Calculated properties

When Mg2LaInSi (I4mm) is calculated with r2SCAN, the DOS near EF (about ±0.2 eV) is 0.538 states/eV per atom. When the Cr₂Si₂Yb (100) surface (#139) (7.4 Å film) is calculated with mBEEF (remark: doubtful; 4f moments left out), the DOS near EF (about ±0.2 eV) is 0.572 states/eV per atom, the spin polarisation near the Fermi level is -8.69 % and the largest local spin magnetic moment μ_spin is 3.134 μB. We ran mBEEF on Ag₄PdSn (#12) and found that its DOS near EF (about ±0.2 eV) is 0.304 states/eV per atom. When the MgPt₂Si₂ (010) surface (#12) (3.4 Å film) is calculated with r2SCAN, the DOS near EF (about ±0.2 eV) is 0.571 states/eV per atom. When a sheet of FeRhSe2 (P-4m2) (2 layers) is calculated with r2SCAN-L, the DOS near EF (about ±0.2 eV) is 0.443 states/eV per atom. When the Co (0001) surface (#191) (6.4 Å film) is calculated with PBEsol, the DOS near EF (about ±0.2 eV) is 1.259 states/eV per atom, the spin polarisation near the Fermi level is -75.79 %, the largest local spin magnetic moment μ_spin is 1.697 μB and the element-resolved orbital moment for the most magnetic element is 0.067 μB. When the (100) surface of HfMn4P2 (P42/mnm) (10.1 Å film) is calculated with PBEsol (remark: doubtful), the DOS near EF (about ±0.2 eV) is 0.871 states/eV per atom, the spin polarisation near the Fermi level is -12.73 % and the largest local spin magnetic moment μ_spin is 3.114 μB. When the Ag₃LaZn₂ (101̄0) surface (#194) (11.8 Å film) is calculated with PBEsol, the DOS near EF (about ±0.2 eV) is 0.487 states/eV per atom. We ran PBEsol+SOC on Hf3MnIr2 (P4/mmm) and found that its DOS near EF (about ±0.2 eV) is 0.458 states/eV per atom. When the CaNiRuSi₂ (100) surface (#119) (5.9 Å film) is calculated with r2SCAN, the DOS near EF (about ±0.2 eV) is 0.595 states/eV per atom. When SrPtCuAs2 (P4/nmm) is calculated with r2SCAN, the DOS near EF (about ±0.2 eV) is 0.244 states/eV per atom. When the Pd₃Se (100) surface (#63) (7.7 Å film) is calculated with TM, the DOS near EF (about ±0.2 eV) is 0.597 states/eV per atom. When the Ag₄Al₇ (001) surface (#12) (6.6 Å film) is calculated with r2SCAN, the DOS near EF (about ±0.2 eV) is 0.300 states/eV per atom. We ran r2SCAN on a slab model of the (101̄0) surface of NbP₃Ta₂ (about 10 Å thick ({11-20} on the underlying hexagonal axes)) and found that its DOS near EF (about ±0.2 eV) is 0.409 states/eV per atom. We ran v2-sregTM on the Ag₄In₅ (100) surface (#12) (10.0 Å film) (remark: doubtful) and found that its DOS near EF (about ±0.2 eV) is 0.387 states/eV per atom. We ran r2SCAN on the (101) surface of Zr5AlPb2 (I4/mcm) (4.9 Å film) and found that its DOS near EF (about ±0.2 eV) is 1.056 states/eV per atom. We ran r2SCAN on the B19 AuTi martensite (100) surface (13.8 Å film) and found that its DOS near EF (about ±0.2 eV) is 0.725 states/eV per atom, its spin polarisation near the Fermi level is 17.34 % and its largest local spin magnetic moment μ_spin is 1.179 μB. We ran optPBE-vdW on the (100) surface of Ba7GaBi2O2 (I4/mmm) (7.9 Å film) and found that its DOS near EF (about ±0.2 eV) is 0.792 states/eV per atom. When the PdSnZr (010) surface (#62) (4.5 Å film) is calculated with rev-vdW-DF2, the DOS near EF (about ±0.2 eV) is 0.810 states/eV per atom. We ran HISS on the (11-20) surface of NiAgCu2In2 (P3m1) (4.4 Å film) (remark: doubtful) and found that its DOS near EF (about ±0.2 eV) is 0.273 states/eV per atom. When the (100) surface of Co5Pt2 (C2/m) (8.0 Å film) is calculated with PBEsol, the DOS near EF (about ±0.2 eV) is 1.160 states/eV per atom and the largest local spin magnetic moment μ_spin is 2.006 μB. When the (10-10) surface of Mn3Cu4Ge2 (P-62m) (6.0 Å film) is calculated with r2SCAN, the DOS near EF (about ±0.2 eV) is 0.453 states/eV per atom, the spin polarisation near the Fermi level is -22.86 % and the largest local spin magnetic moment μ_spin is 4.055 μB. We ran LDA on BaIrRhSn₂ (#129) and found that its DOS near EF (about ±0.2 eV) is 0.772 states/eV per atom. We ran PBEsol on the AgFeSc₂ (110) surface (#123) (8.8 Å film) (remark: doubtful) and found that its DOS near EF (about ±0.2 eV) is 1.048 states/eV per atom.